Calculated properties

We ran PBE on InSn (space group Pm-3m) and found that its DOS within ~0.2 eV of EF is 0.511 states/eV per atom and its average Fermi velocity is 13.36 10⁵ m/s.
We ran PBEsol on ordered HfS1.5Se0.5 (space group Imm2) and found that its ΔEf is -1.53 eV atom⁻¹.
We ran PET-OMat-S (machine-learned potential) on Mn2NiAgAl4 (space group Pmmm) and found that its average volume per atom is 13.7 A^3/atom.
When HfWN2 (space group P-6m2) is calculated with revTPSS, the calculated band gap is 0.00 eV.
When YGaAl2N4 (space group Pm) is calculated with r2SCAN, the CBM effective mass is 0.27 m0.
We ran PBEsol on SiGe2N4 (space group I-42d) and found that its static dielectric constant κ is 11.1.
We ran PBE on NaLiTaNbO6 (space group R3) (-3% biaxial strain in the (11-20) plane) and found that its unit-cell parameter c is 13.53 Å, its calculated density is 5.895 g/cm^3, its ⟨dNN⟩ is 1.961 Å, its d_min(Li–first shell) is 2.124 Å, its maximum first-shell Li–neighbour separation r_max is 2.353 Å and its lattice strain perpendicular to the (11-20) planes is 1.879 %.
When Nb3TiO8 (space group P2/m) (under uniaxial strain of +0.75% in the [001] direction) is calculated with MACE-MPA-0 (machine-learned potential), the average volume per atom is 11.9 A^3/atom.
We ran SCAN on LaBiTi2O6 (space group R32) and found that its DOS within ~0.2 eV of EF is 0.431 states/eV per atom.
When Zr6NbN7 (space group R-3m) (-0.5% isotropic strain within the (0001) plane) is calculated with PBEsol, the average volume per atom is 11.5 A^3/atom.
When Al12Sb3PAs8 (space group Cm) ((001) in-plane biaxial strain of +1.5%, no out-of-plane cell relaxation) is calculated with PET-OMAD-S (machine-learned potential), the E(ε) − E(0) is 4.852 meV per atom and the mean in-plane stress (negative in compression) is 2.095 GPa.
When La2Y2Al2O9 (space group P3m1) is calculated with MACE-MPA-0 (machine-learned potential), the wavenumber of the lowest-lying optical phonon at the Brillouin zone centre (negative if imaginary) is -139.9 cm-1.
When ScBi2AlO6 (space group R3) (+2% isotropic strain within the (0001) plane) is calculated with AM05, the CBM effective mass is 0.54 m0.
We ran LDA on vacancy-ordered double perovskite Cs2WCl6 and found that its DOS within ~0.2 eV of EF is 1.275 states/eV per atom.
When Na3TaSb2O9 (space group P-3m1) is calculated with PBE, the calculated lowest direct bandgap is 2.428 eV.
We ran PBEsol on Tl3RuF6 (space group Fm-3m) and found that its total magnetic moment per atom is 0.10 Bohr magnetons per atom.
When 2H-CuGaO2 (space group P63/mmc) ((0001) in-plane biaxial strain of +2%, no out-of-plane cell relaxation) is calculated with PBE (remark: doubtful), the static dielectric constant κ is 11.3.
We ran PBEsol on Ca3Pb (space group Pm-3m) (under uniaxial strain of +0.8% in the [001] direction) and found that its average Fermi velocity is 2.469 10⁵ m/s, its E(ε) − E(0) is 0.273 meV per atom and its uniaxial stress (tension positive) is 0.361 GPa.
We ran PBE+D3(BJ)+SOC on Al3N2P (space group Amm2) and found that its CBM effective mass is 0.24 m0.
When Na2ZnSe2 (space group Ibam) is calculated with PBEsol, the ΔEf is -0.91 eV atom⁻¹.
We ran PBE+D3(BJ) on Al2Ga6Te3Se3S2 (space group Pm) (under 6 GPa pressure) and found that its CBM effective mass is 0.48 m0.
We ran HSE06@PBE on InGaAlP3 (space group Imm2) (lattice parameters set to InGaAlAs3 values) and found that its calculated band gap is 1.61 eV.
We ran vdW-DF-cx on HfSiC2 (space group P63mc) and found that its ΔEf is -0.07 eV atom⁻¹.
We ran r2SCAN on Zr2WTiSi4 (space group Pm) and found that its d_min(Si–first shell) is 2.402 Å and its maximum first-shell Si–neighbour separation r_max is 2.834 Å.
When ordered W0.5Mo0.5O3 (space group P4/mmm) is calculated with r2SCAN+rVV10, the calculated band gap is 0.18 eV.
We ran r2SCAN on HfTi5Si6 (space group Pmmm) (under 5 GPa pressure) and found that its calculated band gap is 0.00 eV.
We ran PBE on ordered Si0.125Ge0.875 (space group Cm) (under 4 GPa pressure) and found that its average volume per atom is 22.2 A^3/atom.
We ran r2SCAN on ordered GaP0.25As0.75 (space group Amm2) (-1.5% isotropic strain within the (001) plane) and found that its lattice constant a is 3.911 Å, its b lattice parameter is 7.819 Å, its unit-cell parameter c is 11.36 Å, its calculated density is 5.113 g/cm^3, its ⟨dNN⟩ is 2.396 Å and its d_min(P–first shell) is 2.371 Å.
When ZrMoS2 (space group Pmm2) is calculated with PBE, the wavenumber of the lowest-lying optical phonon at the Brillouin zone centre (negative if imaginary) is 119.3 cm-1.
We ran r2SCAN on BaCaTiZrO6 (space group F-43m) (lattice parameters set to SrCaTiZrO6 values) (remark: doubtful) and found that its harmonic average of the effective mass of holes over crystal directions is 1.223 m0.
We ran WC on NaCd (space group Pmmn) (+2.4% uniaxial strain along [100]) and found that its average volume per atom is 24.2 A^3/atom.
We ran PBE on SiCO4 (space group P4/nbm) and found that its calculated band gap is 1.08 eV.